With r²SCAN, we obtain for Ti2PdGe2 (space group C2/m) an average volume of titanium atoms by Bader partitioning of 11.6 Å3, an average volume of palladium atoms by Bader partitioning of 18.7 Å3 and an average volume of germanium atoms by Bader partitioning of 19.1 Å3.
Calculations on B2 Ba1 Ca1 O5 (space group P21/c, No. 14) with r²SCAN yield an average volume of barium atoms by Bader partitioning of 24.7 Å3, an average volume of calcium atoms by Bader partitioning of 12.0 Å3, an average volume of boron atoms by Bader partitioning of 1.7 Å3 and an average volume of oxygen atoms by Bader partitioning of 16.7 Å3.
Calculations on C8H20Cu3N2O14P4 (space group P-1) with r²SCAN+rVV10 yield an average volume of nitrogen atoms by Bader partitioning of 10.8 Å3, an average volume of hydrogen atoms by Bader partitioning of 5.2 Å3, an average volume of copper atoms by Bader partitioning of 11.0 Å3, an average volume of carbon atoms by Bader partitioning of 8.5 Å3, an average volume of phosphorus atoms by Bader partitioning of 3.4 Å3 and an average volume of oxygen atoms by Bader partitioning of 15.8 Å3.
Calculations on the Y-Ga-Al compound YGaAl (space group C2/m, No. 12) with r²SCAN yield an average volume of yttrium atoms by Bader partitioning of 16.8 Å3, an average volume of gallium atoms by Bader partitioning of 27.0 Å3 and an average volume of aluminum atoms by Bader partitioning of 17.7 Å3.
Calculations on zeta phase FeZn13 with r²SCAN yield an average volume of iron atoms by Bader partitioning of 12.3 Å3 and an average volume of zinc atoms by Bader partitioning of 14.2 Å3.
Calculations on silver hexafluorophosphate (space group R-3m, No. 166) with r²SCAN+rVV10 yield an average volume of silver atoms by Bader partitioning of 17.9 Å3, an average volume of phosphorus atoms by Bader partitioning of 2.1 Å3 and an average volume of fluorine atoms by Bader partitioning of 11.9 Å3.
Calculations on Cl1 O3 Se1 Yb1 (space group Pnma, No. 62) with r²SCAN yield an average volume of ytterbium atoms by Bader partitioning of 12.5 Å3, an average volume of selenium atoms by Bader partitioning of 16.1 Å3, an average volume of chlorine atoms by Bader partitioning of 32.5 Å3 and an average volume of oxygen atoms by Bader partitioning of 15.5 Å3.
With r²SCAN+rVV10, we obtain for the calcium gallium phosphide Ca3GaP (space group Pnma, No. 62) an average volume of calcium atoms by Bader partitioning of 16.0 Å3, an average volume of gallium atoms by Bader partitioning of 47.4 Å3 and an average volume of phosphorus atoms by Bader partitioning of 41.0 Å3.
With r²SCAN+rVV10, we obtain for the barium tin antimonide BaSn4Sb2 (space group R-3m, No. 166) an average volume of barium atoms by Bader partitioning of 30.0 Å3, an average volume of tin atoms by Bader partitioning of 28.6 Å3 and an average volume of antimony atoms by Bader partitioning of 40.6 Å3.
Calculations on CoNi2Pt (space group I-4m2) with r²SCAN yield an average volume of cobalt atoms by Bader partitioning of 10.1 Å3, an average volume of nickel atoms by Bader partitioning of 10.4 Å3 and an average volume of platinum atoms by Bader partitioning of 16.9 Å3.
Calculations on magnesium fluoride (space group I41/amd, No. 141) with r²SCAN yield an average volume of magnesium atoms by Bader partitioning of 4.5 Å3 and an average volume of fluorine atoms by Bader partitioning of 15.7 Å3.
With r²SCAN+U, we obtain for KCoPO4·H2O (space group Pc, No. 7) an average volume of potassium atoms by Bader partitioning of 19.7 Å3, an average volume of cobalt atoms by Bader partitioning of 9.4 Å3, an average volume of hydrogen atoms by Bader partitioning of 1.7 Å3, an average volume of phosphorus atoms by Bader partitioning of 2.8 Å3 and an average volume of oxygen atoms by Bader partitioning of 15.0 Å3.